[r2SCAN+rVV10//rev-vdW-DF2] reaction Ni(dmap)2(g) + 2 SiH4(g) → Ni(s) + 2 SiH3OCH(CH2N(CH3)2)(CH3)(g) + H2(g), dmap: 1-dimethylamino-2-propoxide (remark: this method missed its lab check, putting depositions too far uphill): reaction energy (electronic) = -2.10 eV, ΔrG at 200 °C, pi = 1 bar for every gas = -2.30 eV, ΔrG at 300 °C, pi = 1 bar for every gas = -2.35 eV, ΔrG at 400 °C, pi = 1 bar for every gas = -2.40 eV
[PBEsol on HSE06 geometries] nitrided SiO2 layer on (001)-oriented Si, regular Si-Si bond with added N (charge -1; 1.0 Å into the Si from the interface; nearest its centre are N at 0.5 Å, Si at 1.6 Å and Si at 1.6 Å) in a stack (remark: atoms' shifts narrowly missed their lab check; one small model of the interface): defect-induced initial-state Si 2p binding-energy shift for one atom 3.0 Å from the defect center (higher-valued of 2 site types at that distance) = -0.49 eV, initial-state O 1s binding energy shift due to the defect, for a single atom 3.0 Å from the defect centre = -1.43 eV, defect-induced ΔEB(Si 2p) (initial state, one atom 3.2 Å from the defect center, lower of 2 distinct values there) = -0.42 eV, defect-induced initial-state Si 2p binding-energy shift for one atom 3.2 Å from the defect center (higher-valued of 2 site types at that distance) = -0.21 eV, initial-state N 1s binding energy shift due to the defect, for a single atom 3.4 Å from the defect centre = -0.82 eV, defect-induced ΔEB(Si 2p) (initial state, one atom 3.4 Å from the defect center, lower of 2 distinct values there) = -0.98 eV
[HSE06 on r2SCAN geometries] amorphous In-Ga oxide (In:Ga = 1:2), O atom (bonded to 1 In and 2 Ga at 1.83 to 2.14 Å) (the higher in coupling of 2 such), defect-free, quenched sample 8 (remark: such values missed their lab check; a learned potential made the glass): ¹⁷O C_Q = 6.08 MHz
[HSE06 on r2SCAN geometries] amorphous In-Ga-Zn-O (In:Ga:Zn = 3:1:1), O atom (bonded to 1 In, 1 Ga and 2 Zn; 2.93 Å from the defect) at an O vacancy with one H 4.0 Å away (charge -1; as H on metal; the missing O was bonded to 2 In and 2 Zn; the metals nearest to the vacant site are Ga at 1.6 Å, In at 1.6 Å, Zn at 2.1 Å, Ga at 3.2 Å and Zn at 3.4 Å) (remark: such values missed their lab check; a learned potential made the glass; it may ionize in a larger cell; metals trap two of the electrons, and in HSE06 such forms are almost never as stable as charge +1; the sign means little, as η is near 1): ¹⁷O C_Q = 2.68 MHz
[HSE06-D3(BJ)//r2SCAN+rVV10] bare rutile SnO2(110), etch step F2(g) → F (on 1 O) + F (on 1 Sn) (F2 breaking its F-F bond), 1.29 nm² cell (remark: not checked against measurements; sensitive to the slab's thickness): reaction energy ΔEr (product relative to isolated reactants) = -2.79 eV
[rev-vdW-DF2] Ru_n cluster (n = 4) on silylated α-cristobalite SiO2(101) (OSiMe3 coverage 2.4 nm⁻², OH coverage 2.4 nm⁻²), lowest-energy isomer identified, without surface reaction (remark: the same calculation in r2SCAN+rVV10 missed its lab check; may include a change of the surface itself; an atom lies within the surface; the flat form isn't level): energy per atom relative to the bulk metal = 3.52 eV, cluster binding energy per atom with respect to atoms in vacuum (> 0 if bound) = 3.64 eV
[HSE06 on r2SCAN geometries] amorphous In-Ga-Zn-O (In:Ga:Zn = 2:1:1), O atom (bonded to 3 In and 1 Zn at 2.11 to 2.20 Å), undefected host, quenched structure no. 8 (remark: such values missed their lab check; a learned potential made the glass): ¹⁷O C_Q = -0.96 MHz
[DFT-HSE06] YAl3N4 in Cm, Pt incorporated on the Al sublattice, ordered alloy, Wyckoff position 2a, coordinated by 4 N at an average distance of 1.95 Å (remark: spin-orbit coupling matters here, and is left out; less sure for a partly filled d or f shell; a charge may not be stable; the host's gap may be too narrow): (3−/2−) charge transition level above the VBM = 2.70 eV, (3−/2−) charge transition level below the CBM = 1.03 eV
[DFT (LDA)] Zn/Mo co-doped zinc-blende GaN (37.5% Zn and 12.5% Mo, as fractions of cation sites), fully relaxed, single Ga24Zn18Mo6N48 SQS (remark: not checked against measurements; a structure has almost no gap, so the k-mesh may be too coarse; sensitive to the k-mesh or electronic state): energy referenced to the wurtzite polymorph = -43.1 meV per formula unit
[DFT-HSE06] near-interface Cl interstitial in Si4O5N2/Si(001), depth 0.1 Å in Si (interface 2), bonded to 1 Si in charge state +1 and to 1 Si in charge state -1 (remark: one site in one model; includes a wider rearrangement of the stack; the defect moves or rebonds away from this site; not converged with the cell's size; this method missed its lab check; includes rebonding): ΔQ between the relaxed geometries of charge states +1 and -1 = 19.8 amu^½ Å
[ωB97X-D3(BJ)] the transition state of the gas-phase ligand exchange SnCl2 + SiF4 → SnClF + SiClF3, singlet path, step 2 of 2: Si–Cl distance (bond formed in the reaction) = 2.07 Å, Mayer bond order (MBO) of the Si–Cl bond created during the reaction = 1.03
[DFT-HSE06] O-decorated As vacancy near the Al2O3 interface on the As-terminated In0.5Ga0.5As(001) surface, 1.1 Å inside the In0.5Ga0.5As from interface 1, where its top As-terminated (001) surface meets Al2O3 (remark: one site in one model; not checked against measurements): binding energy of O relative to a free O atom (positive if bound), charge state +1 before and after binding = 6.06 eV, binding energy of O relative to a free O atom (positive if bound), charge state 0 before and after binding = 5.97 eV, O binding energy Eb (free-atom reference, EF at the In0.5Ga0.5As VBM, positive = bound) = 5.72 eV, energy gain on capture of a neutral O atom from vacuum (Fermi level at the centre of the In0.5Ga0.5As gap, positive if exothermic) = 6.06 eV